Computed values

Task: estimate the HSE06 result for Rb2TbHoO4 in P2/m (remark: 4f levels left out).
Answer: calculated band gap Eg 5.04 eV